Calculated properties

Within DFT (PBE), LaTiTaO6 in Pna21 (ε_biax = -2.25% in the (001) plane, all other strains zero) is found to have a mean electron effective mass of 1.70 electron masses. CaB2PtO6 in R-3 (+1.5% biaxial strain in the (10-10) plane) was studied in DFT (PBEsol) (remark: doubtful), where its mean electron effective mass equals 2.86 electron masses. Within DFT (PBEsol), Al2GaN3 in P3m1 is found to have a mean electron effective mass of 0.28 electron masses. Within LAK, Ca2TiSnO6 in P4/mmm (remark: doubtful) is found to have a mean electron effective mass of 0.70 electron masses. Within DFT (PBEsol), Sc4GaN5 in R-3m (remark: doubtful: the gap is so narrow that the bands may be inverted) is found to have a mean electron effective mass of 0.29 electron masses. Within DFT (PBEsol), CsNaSe in F-43m is found to have a mean electron effective mass of 0.29 electron masses. HfZrTiO6 in P3m1 was studied in DFT (PBE), where its mean electron effective mass equals 1.97 electron masses. Within revPBE, Sc3InN4 in C2/m is found to have a mean electron effective mass of 0.48 electron masses. Within DFT (PBEsol), Cu2InGaO4 in P-6m2 (remark: doubtful: the gap is so narrow that the bands may be inverted) is found to have a mean electron effective mass of 0.47 electron masses. Within LAK, Ge2ZrHfO6 in Pmm2 is found to have a mean electron effective mass of 0.51 electron masses. GeSb2SeTe3 in R3m was studied in vdW-DF (remark: doubtful: the gap is so narrow that the bands may be inverted), where its mean electron effective mass equals 0.74 electron masses. Ba2TiSnO6 in P4/mmm was studied in PBE+U, where its mean electron effective mass equals 0.39 electron masses. Mg6HgTe7 in R3m (using the Cd6HgTe7 cell parameters) was studied in r²SCAN+D3(BJ), where its mean electron effective mass equals 0.15 electron masses. Within DFT-LDA, In2Ga3AlN6 in Cm (ε_biax = +3% in the (001) plane, all other strains zero) is found to have a mean electron effective mass of 0.10 electron masses. α-PbO2-type titania (pressure: 6 GPa) was studied in r2SCAN meta-GGA (remark: doubtful), where its mean electron effective mass equals 2.10 electron masses. Experimentally, TiO2 (anatase, I41/amd) at ambient pressure has an electron mass of 1 m_e (approximate). Within SCAN, Al2PAs in Pmn21 (remark: doubtful) is found to have a mean electron effective mass of 0.32 electron masses.